Computed values

## ZnMnO2 (R-3m)
r2SCAN+U results
bulk modulus: 176 GPa

## YRhWO6 (Pna21)
r2SCAN results
bulk modulus: 181 GPa